Computed values

crystal, symmetry, system, functional, work function Φ [eV]
Ta2Se, -, "neutral tantalum vacancy (14-fold site) in a sheet, 54 atoms/cell", DFT-PBEsol, 3.81
In2Cu3, #164, "(0001) slab, 21.5 Å thin film", DFT-HSE06, 3.91